DFT results

DFT (PBEsol) predicts that the In impurity on the (100) surface of Cu (Fm3̄m) (unreconstructed vicinal (9 1̄ 1) surface, steps along [011], terrace width 11.4 Å, one In per 7.6 Å of step length, In substituting for a surface-layer Cu atom in the middle of the terrace) (remark: converged only to about 0.04 eV) has a change in the work function from the clean surface's of -0.06 eV.
DFT (PBEsol) gives adsorbed atomic H on the (110) surface of Mo (Im-3m) (unreconstructed, with the step along [1-11], on the vicinal (5 4 -1) surface with terraces 11.5 Å wide, one H per 8.1 Å of step, with H at the step, bonded to 2 Mo of the step's edge and 1 Mo of the step's foot) (remark: converged only to about 0.04 eV) a change in the work function from the clean surface's of 0.01 eV.
DFT (PBEsol) predicts that the Cu impurity on the (0001) surface of Ru (P6₃/mmc) (terrace adsorption of atomic Cu at the hcp hollow, line density 1/(8.1 Å) parallel to the close-packed B ledge (triangular riser), unreconstructed (011̄9) vicinal face, terraces of mean width 10.5 Å bounded alternately by A and B ledges) (remark: converged only to about 0.04 eV) has a change in the work function from the clean surface's of -0.15 eV.